{"formula": "SiF4 adsorbed on fluorinated α-Al2O3(0001), with 15.3 bridging F per nm²", "case": "coverage 0.73 per nm², intact", "xc": "r²SCAN+rVV10", "sum of the net atomic Bader charges over the adsorbate [e]": 0.00, "adsorption-induced change in vacuum level, ΔE_vac [eV]": 0.00}
{"formula": "atomic I adsorbed on Ni/Si-terminated NiSi(111) precovered with 1.9 (Cp) per nm²", "case": "slab cell with a surface area of 1.54 nm²", "xc": "rev-vdW-DF2", "Bader net charge Q_ads [e]": -0.49, "work function shift upon adsorption [eV]": 0.20, "wavenumber of the stiffest harmonic adsorbate mode [cm⁻¹]": 119}
{"formula": "CH3C(CH2)(CH3)N adsorbed on the Mo(110) surface", "xc": "rev-vdW-DF2", "Bader net charge Q_ads [e]": -1.29, "adsorption-induced work function shift Δφ for a surface area of 1.12 nm² per adsorbate [eV]": -0.57, "wavenumber of the stiffest harmonic adsorbate mode [cm⁻¹]": 3014}
{"formula": "CHCCHC adsorbed on Ru(0001)", "xc": "rev-vdW-DF2", "Bader net charge Q_ads [e]": -0.95, "adsorption-induced work function shift Δφ for a surface area of 1.02 nm² per adsorbate [eV]": -0.44, "wavenumber of the stiffest harmonic adsorbate mode [cm⁻¹]": 3046}
{"formula": "Hf(NMe2)4 adsorbed on hydroxylated wurtzite ZnO(0001), with 5.6 bridging OH per nm²", "case": "coverage 0.92 per nm², intact", "xc": "r²SCAN+rVV10", "remark": "the slab has an unscreened polarization field; a bond of the surface opens", "sum of the net atomic Bader charges over the adsorbate [e]": 0.12, "adsorption-induced change in vacuum level, ΔE_vac [eV]": 1.34}
{"formula": "CH2CNC adsorbed on the Co(0001) surface", "xc": "rev-vdW-DF2", "Bader net charge Q_ads [e]": -0.97, "adsorption-induced work function shift Δφ for a surface area of 0.85 nm² per adsorbate [eV]": -0.06, "wavenumber of the stiffest harmonic adsorbate mode [cm⁻¹]": 3056}
{"formula": "Cu(cyclo[CH2CH2CHCHCH2CHCHCH])(hfac) adsorbed on Cu(111)", "case": "hfac: hexafluoroacetylacetonate", "xc": "rev-vdW-DF2", "remark": "some starts fell apart, so it may be short-lived", "Bader net charge Q_ads [e]": -0.44, "adsorption-induced work function shift Δφ for a surface area of 1.41 nm² per adsorbate [eV]": -0.33, "wavenumber of the stiffest harmonic adsorbate mode [cm⁻¹]": 3130}
{"formula": "SiH3* on Si-terminated CoSi2(111) precovered by PF3* at 1.8 nm⁻²", "case": "slab cell with a surface area of 1.12 nm²", "xc": "rev-vdW-DF2", "Bader net charge Q_ads [e]": 0.05, "work function shift upon adsorption [eV]": 0.01, "wavenumber of the stiffest harmonic adsorbate mode [cm⁻¹]": 2071}
{"formula": "CH3CH(CH3)O adsorbed on the Ni(111) surface", "xc": "rev-vdW-DF2", "Bader net charge Q_ads [e]": -0.49, "adsorption-induced work function shift Δφ for a surface area of 0.85 nm² per adsorbate [eV]": -0.88, "wavenumber of the stiffest harmonic adsorbate mode [cm⁻¹]": 3015}
{"formula": "Mo(NMe2)4 adsorbed on bare θ-TaN(0001), ending in Ta", "case": "coverage 1.12 × 10¹⁴ cm⁻², molecular state", "xc": "r²SCAN+rVV10", "remark": "the program warned about an electronic state; partly dissociated, with a bond stretched by over 18%; the surface is metastable, as it has a lower form; at best metastable, as a reacted form is lower in r2SCAN+rVV10", "sum of the net atomic Bader charges over the adsorbate [e]": -1.58, "Δφ upon adsorption [eV]": -2.18}
{"formula": "IrCl adsorbed on Ir(111) precovered with 16.5 Si per nm²", "case": "1.03 nm² cell", "xc": "rev-vdW-DF2", "remark": "the surface itself rearranges; the layer rearranges into a lower form than its reference; an adsorbed state may be short-lived; the layer is metastable", "Bader net charge Q_ads [e]": -1.69, "work function shift upon adsorption [eV]": 0.49, "wavenumber of the stiffest harmonic adsorbate mode [cm⁻¹]": 358}
{"formula": "trimethylgallium molecule adsorbed on the bare (110) surface of InP", "case": "coverage 0.68 × 10¹⁴ cm⁻², molecular state", "xc": "r²SCAN+rVV10", "remark": "at best metastable, as a reacted form is lower in r2SCAN+rVV10", "sum of the net atomic Bader charges over the adsorbate [e]": -0.10, "adsorption-induced change in vacuum level, ΔE_vac [eV]": 0.00}
{"formula": "Ti(CH2) on the Al-terminated (110) surface of Al3Ti", "xc": "rev-vdW-DF2", "remark": "the program warned about an electronic state", "Bader net charge Q_ads [e]": -0.71, "adsorption-induced work function shift Δφ for a surface area of 1.4 nm² per adsorbate [eV]": -0.21, "wavenumber of the stiffest harmonic adsorbate mode [cm⁻¹]": 3001}
{"formula": "N2O on NH-covered TiN(111) (θ = 1 ML NH, next-layer N sites)", "case": "coverage 1.08 × 10¹⁴ cm⁻², molecular state", "xc": "r²SCAN+rVV10", "remark": "an idealized termination", "sum of the net atomic Bader charges over the adsorbate [e]": -0.02, "Δφ upon adsorption [eV]": 0.01}
{"formula": "SF6/Pt(111), clean surface", "case": "coverage 0.94 × 10¹⁴ cm⁻², molecular state", "xc": "r²SCAN+rVV10", "sum of the net atomic Bader charges over the adsorbate [e]": -0.04, "Δφ upon adsorption [eV]": -0.13}
{"formula": "octafluorocyclobutane adsorbed on bare bixbyite Y2O3(111)", "case": "coverage 0.52 × 10¹⁴ cm⁻², molecular state", "xc": "r²SCAN+rVV10", "sum of the net atomic Bader charges over the adsorbate [e]": -0.06, "adsorption-induced change in vacuum level, ΔE_vac [eV]": -0.33}